DFT results

At the r2SCAN+rVV10 level, AlEt3 adsorbed on Ru(0001), with a quarter layer of O in hcp hollows (2×2) (coverage 0.99 per nm², intact) shows a shortest interfacial H-Ru bond, adsorbate H to substrate Ru of 1.97 angstrom, a shortest interfacial Al-O bond, adsorbate Al to substrate O of 1.87 angstrom, a largest adsorption-induced change in C-H bond length of 0.047 angstrom, a largest adsorption-induced change in Al-C bond length of 0.038 angstrom and a largest change in carbon-carbon bond length on adsorption of -0.013 angstrom. At the r2SCAN+rVV10 level, SiH3(NEt2) adsorbed on bare RuAl(110) (coverage 1.00 per nm², intact) (remark: at best metastable, as a reacted form is lower in r2SCAN+rVV10) shows a shortest interfacial H-Ru bond, adsorbate H to substrate Ru of 1.95 angstrom, a largest adsorption-induced change in C-H bond length of 0.068 angstrom, a largest adsorption-induced change in C-N bond length of -0.032 angstrom and a largest adsorption-induced change in Si-N bond length of 0.028 angstrom.